First-principles data

Task: estimate the DFT (PBEsol) result for a neutral Fe vacancy defect (Vac_Fe) in hexagonal FePd in No. 194 (36-atom supercell, Fe-rich conditions).
Answer: defect formation energy 1.34 eV